DFT results

Task: estimate the mTASK result for As2SSe2 in C2/m (at 0.5 GPa).
Answer: CBM effective mass 0.19 m0

Q: What does LAK give for Pb3Ge5Se2Te6 in Cm ([100] axis strained uniaxially by +0.5%)?
A: The CBM effective mass is 0.42 m0.

Q: What does r2SCAN+rVV10 give for Pb5GeO8 in P-1 ((001) plane strained biaxially by +1%) (remark: doubtful)?
A: The CBM effective mass is 1.39 m0.

Task: estimate the DFT (LDA) result for PdS2Br6 in P-1 (remark: doubtful).
Answer: CBM effective mass 1.27 m0

Q: What does DFT-HSE06 give for BaGdO6I in P312?
A: The CBM effective mass is 0.58 m0.

Task: estimate the MS2 result for ordered Al0.75Ga0.25O in C2 ((001) in-plane biaxial strain of +2%, no out-of-plane cell relaxation) (remark: doubtful).
Answer: CBM effective mass 0.93 m0

Q: What does MS2 give for Hf2ZnSnO6 in R3?
A: The CBM effective mass is 1.22 m0.

Q: What does MGGAC give for C2H8N6NiS2 in P21/c (at 2 GPa) (remark: doubtful: the result may have an error that comes from the set-up or the analysis)?
A: The CBM effective mass is 3.31 m0.

Task: estimate the rev-vdW-DF2 result for ZnSnSe2 in P3m1 (remark: doubtful: the gap is so narrow that the bands may be inverted).
Answer: CBM effective mass 0.07 m0

Task: estimate the MGGAC result for LiAs3O8 in C2/m.
Answer: CBM effective mass 0.54 m0

Task: estimate the DFT-HSE06 result for zincblende magnesium telluride (at 3 GPa).
Answer: CBM effective mass 0.36 m0

Task: estimate the rVV10 result for C4H8N2S2 in C2/c (at 2 GPa).
Answer: CBM effective mass 0.93 m0

Q: What does AK13 give for InYAl2N4 in P3m1?
A: The CBM effective mass is 0.36 m0.

Task: estimate the vdW-DF2 result for Hf2SnGeO8 in I-4m2 (+0.75% shear strain between [110] and [001]).
Answer: CBM effective mass 0.44 m0

Q: What does DFT-PBEsol give for LiNbRuPb in F-43m?
A: The CBM effective mass is 0.41 m0.

Q: What does DFT-PBEsol give for Ag2SrGeS3Se in P21 (remark: doubtful: the gap is so narrow that the bands may be inverted)?
A: The CBM effective mass is 0.24 m0.

Q: What does DFT-r2SCAN give for scheelite-type yttrium vanadate in I41/a ((100) plane strained biaxially by -2.4%) (remark: doubtful)?
A: The CBM effective mass is 3.31 m0.

Q: What does r2SCAN+D3(BJ) give for ordered Ga0.625Al0.375Se0.625S0.375 in P3m1 (remark: doubtful)?
A: The CBM effective mass is 0.63 m0.

Q: What does DFT (LDA) give for ordered Ga0.25Al0.75As in P-43m?
A: The CBM effective mass is 0.14 m0.

Q: What does rev-vdW-DF2 give for ReVMo2Te8 in Imm2 ((010) plane strained biaxially by +1%)?
A: The CBM effective mass is 1.06 m0.

Task: estimate the DFT-PBEsol result for InCsTe2 in Ama2.
Answer: CBM effective mass 0.67 m0

Task: estimate the HSE06+D3 result for C12H8N2O4 in P-1 (at 2 GPa).
Answer: CBM effective mass 0.88 m0

Task: estimate the GLLB-SC result for ZnSnAsP in I212121 (+2.4% uniaxial strain along [100]).
Answer: CBM effective mass 0.05 m0

Q: What does mBEEF give for Au2BaGeS2Se2 in P21212 (lattice parameters set to SrAu2GeS2Se2 values)?
A: The CBM effective mass is 0.33 m0.